Calculated properties

## an As dangling bond (backed by two Ga and one As) near the interface of Al2O3 on As-terminated GaAs(001), 1.2 Å into the GaAs from interface 1, the upper As-terminated (001) face of GaAs against Al2O3, total charge 0, reaction: As• + HF → As-F + H
HSE06 hybrid DFT results
remark: one path at one site in one model; the dangling bond's spin starts on another atom; the released atom ends up bonded, not free; an end point may not be fully relaxed; the path dips below its start; not checked against measurements
initial-state energy on the reaction path, measured from the bare neutral dangling bond and isolated HF: -0.24 eV

## unsaturated bond on a Ga atom bonded to three N atoms, close to the interface of Si₃N₄ on the polar faces of GaN, 0.6 Å into the GaN from interface 1, the Ga face, (0001), of GaN against Si3N4, total charge 0, reaction: Ga• + HF → Ga-F + H
HISS results
remark: one path at one site in one model; the released atom ends up bonded, not free; an end point may not be fully relaxed; the start is hardly a minimum; not checked against measurements
initial-state energy on the reaction path, measured from the bare neutral dangling bond and isolated HF: 0.79 eV